{"formula": "Pb2Bi2Te5", "sg": "P-3m1", "case": "(0001) surface, ending in Te over Bi and, on the other side, ending in Pb over Te", "xc": "r2SCAN+rVV10", "mean E_surf [J/m2]": 0.24, "mean surface stress (f_xx + f_yy)/2 (tension positive) [N/m]": 0.7}